{"formula": "BH3 on fluorinated monoclinic HfO2(-111) with 18.3 F/nm²", "case": "molecularly adsorbed at 0.76 per nm²", "xc": "r2SCAN+rVV10", "remark": "not checked against measurements; counts from the monomer, though the vapour can be largely dimers; the surface is metastable, as it has a lower form", "adsorption energy (negative if bound) [eV]": -0.82}
{"formula": "adsorbed CH4 on amorphous SiO2 at an OH coverage of 4.1 groups per nm²", "case": "molecularly adsorbed at 0.69 per nm²", "xc": "r2SCAN+rVV10", "remark": "this method missed its lab check; one small patch, and a learned potential made the glass; the surface is metastable, as it has a lower form", "adsorption energy (negative if bound) [eV]": -0.23}
{"formula": "HNCO adsorbed on hydroxylated α-Al2O3(0001), with 15.3 bridging OH per nm²", "case": "coverage 0.73 per nm², intact", "xc": "HSE06-D3//r2SCAN+rVV10", "remark": "not checked against measurements", "adsorption energy (negative if bound) [eV]": -0.69}
{"formula": "atomic F adsorbed on Si(100)-(2×1), with one NH2 and one H on each dimer, and every NH2 on the same side of the row", "case": "coverage 0.85 per nm²", "xc": "RPBE-D3//r2SCAN+rVV10", "remark": "not checked against measurements; a bond of the surface opens", "adsorption energy (negative if bound) [eV]": -3.76, "adsorption energy (against half a free F2 molecule) [eV]": -2.78}
{"formula": "PF3 adsorbed on the Ru(0001) surface", "xc": "RPBE//rev-vdW-DF2", "remark": "the same calculation in rev-vdW-DF2 missed its lab check", "adsorption energy (negative if bound) [eV]": -1.21, "formation energy (against HF(g), PH3(g) and H2(g)) [eV]": -2.22}